{"compound": "(110)-oriented RbAg₃Te₂ surface", "space_group": "C2/m, No. 12", "method": "r²SCAN", "surface energy [J/m²]": 0.29}